First-principles data

* Sr2Pd6InP (Pmmn): r2SCAN mean Bader charge on strontium atoms 1.42 e, mean Bader charge on palladium atoms -0.51 e, mean Bader charge on indium atoms 0.31 e, mean Bader charge on phosphorus atoms -0.11 e
* Y2Ta4Zn3N3 (C2/c): r2SCAN mean Bader charge on yttrium atoms 1.65 e, mean Bader charge on tantalum atoms 1.16 e, mean Bader charge on zinc atoms -0.80 e, mean Bader charge on nitrogen atoms -1.85 e
* Mg6Rh5Zn (Immm): r2SCAN mean Bader charge on magnesium atoms 1.58 e, mean Bader charge on rhodium atoms -1.77 e, mean Bader charge on zinc atoms -0.61 e
* Sc2MnSi3 (P63/mmc): r2SCAN mean Bader charge on scandium atoms 1.40 e, mean Bader charge on manganese atoms -0.12 e, mean Bader charge on silicon atoms -0.89 e
* Na2YGaCl6 (R3): r2SCAN+rVV10 mean Bader charge on sodium atoms 0.88 e, mean Bader charge on yttrium atoms 2.18 e, mean Bader charge on gallium atoms 0.77 e, mean Bader charge on chlorine atoms -0.79 e
* SrCu2SeS (Cmcm): r2SCAN mean Bader charge on strontium atoms 1.50 e, mean Bader charge on copper atoms 0.35 e, mean Bader charge on selenium atoms -0.92 e, mean Bader charge on sulfur atoms -1.28 e
* Zr3Ru4Al (R-3m): r2SCAN mean Bader charge on zirconium atoms 1.57 e, mean Bader charge on ruthenium atoms -1.54 e, mean Bader charge on aluminum atoms 1.45 e
* C9H3Cl3O3 (P212121): r2SCAN+rVV10 mean Bader charge on carbon atoms 0.42 e, mean Bader charge on hydrogen atoms 0.14 e, mean Bader charge on oxygen atoms -1.16 e, mean Bader charge on chlorine atoms -0.22 e
* MoPt6Ag (P4/mmm): r2SCAN mean Bader charge on molybdenum atoms 1.33 e, mean Bader charge on platinum atoms -0.27 e, mean Bader charge on silver atoms 0.28 e
* Sr2AuIn (P4/mmm): r2SCAN mean Bader charge on strontium atoms 1.31 e, mean Bader charge on gold atoms -1.43 e, mean Bader charge on indium atoms -1.20 e
* Hf13S24 (P-1): r2SCAN mean Bader charge on hafnium atoms 2.15 e, mean Bader charge on sulfur atoms -1.17 e
* Zr2CuAs4 (P-4m2): r2SCAN mean Bader charge on zirconium atoms 1.72 e, mean Bader charge on copper atoms 0.05 e, mean Bader charge on arsenic atoms -0.87 e
* NaSr3NbO6 (R-3c): r2SCAN mean Bader charge on sodium atoms 0.86 e, mean Bader charge on strontium atoms 1.59 e, mean Bader charge on niobium atoms 2.78 e, mean Bader charge on oxygen atoms -1.40 e
* TaCl4 (C2/m): r2SCAN+rVV10 mean Bader charge on tantalum atoms 2.21 e, mean Bader charge on chlorine atoms -0.55 e
* PuSF (P4/nmm): r2SCAN mean Bader charge on plutonium atoms 2.02 e, mean Bader charge on sulfur atoms -1.20 e, mean Bader charge on fluorine atoms -0.82 e
* Pd3Au2Ge (Cmmm): r2SCAN mean Bader charge on palladium atoms -0.08 e, mean Bader charge on gold atoms -0.16 e, mean Bader charge on germanium atoms 0.55 e